Computed values

A substitutional tellurium impurity paired with the vacancy (TeSi–VSi) in Si-I (in the lowest form on its migration path) was studied in DFT-PBEsol (remark: the same calculation in r2SCAN missed its lab check), where its relaxation volume in charge state 0 equals -8.9 Å3.
Within DD-r2SCAN, boron on the carbon site paired with boron on the carbon site (BC–BC) in 4H-SiC [No. 186] (in its lowest form at each charge) (remark: not checked against measurements) is found to have a defect relaxation volume in charge state -1 at E_F = E_VBM of 9.8 Å3, a relaxation volume ΔV_rel of the -1 charge state, Fermi energy at the conduction band edge of 9.3 Å3, a slope of defect formation energy vs. (001) biaxial tensile strain, charge state -1, Fermi level at VBM of -178 meV/%, a strain sensitivity of the defect formation energy under [100] uniaxial tensile stress, signed minimum over orientations (q = -1, Fermi level at VBM) of -111 meV/% and an upper limit over orientations of the formation energy vs. tensile strain slope, uniaxial stress along [100], charge -1, Fermi energy at the valence band edge of 9 meV/%.